Computed values

Formula & Space group & Method & Remark & Formation energy [eV per atom] & lab value \\
\hline
barium calcium ruthenium oxide (Ba2CaRuO6) & I4/m, no. 87 & SevenNet-0 (machine-learned potential) & not the ground state & -2.23 & - \\
yttrium aluminum gallium oxide (Y2AlGaO6) & P2_1/c, no. 14 & HSE06 & - & -3.21 & - \\
Mg2Ge3O8 & P6_3mc, no. 186 & SevenNet-l3i5 (machine-learned potential) & - & -1.98 & - \\
Ca3LaAl8 & R3m & r²SCAN+SOC & - & -0.41 & - \\
BaPdGa & P213 & SevenNet-0 (machine-learned potential) & - & -0.70 & - \\
ilmenite nickel titanate & R-3, no. 148 & r²SCAN+rVV10 & doubtful: it includes the strain energy of another functional's geometry & -2.55 & formation enthalpy = -2.4904 eV/atom (298 K) \\
Hf2Zr2C2SO & P2/m & SevenNet-l3i5 (machine-learned potential) & - & -1.53 & - \\
magnesium bismuth oxide (MgBiO3) & R3, no. 146 & LAK & doubtful: it includes the strain energy of another functional's geometry & -1.83 & - \\
TaAuAl & P4/nmm & PET-OMat-S (machine-learned potential) & - & -0.26 & - \\
ordered Cs0.5K0.5C & Pnma, no. 62 & PET-OMat-S (machine-learned potential) & - & 0.20 & - \\
zinc metasilicate & Pnma, no. 62 & r²SCAN+rVV10 & - & -2.34 & ZnSiO3 (phase not stated): formation enthalpy = -1263 kJ/mol, or -2.6171 eV/atom (298 K) \\
ordered CdAs0.75P1.25 & P1, no. 1 & PBEsol & - & -0.06 & - \\
copper tin antimonide (Cu3SnSb) & P2_1/m, no. 11 & PBEsol & - & 0.06 & - \\
K3Rb2AuO2Te & P-4m2 & HSE06 & - & -1.05 & - \\
Ba3Sr3SnGeO2 & R-3m, no. 166 & vdW-DF2 & - & -1.66 & - \\
cesium sodium lithium bromide (Cs2Na2LiBr5) & C2/m, no. 12 & PET-OMat-S+D3(BJ) (machine-learned potential) & - & -1.85 & - \\